formula  symmetry  system  method  ¹⁴N NQCC [MHz]  atomic spin population (Voronoi partitioning) [electrons]
wurtzite AlN  P63mc  O on N's site next to Si on Al's site, charge -1, spin 1/2, about Cs symmetry, nucleus: N with 3 Al at 1.88 to 1.91 Å and 1 Si at 1.96 Å, 1.96 Å from the atom with the most spin, mean of 2 alike  r²SCAN on HSE06 geometries  1.07  0.055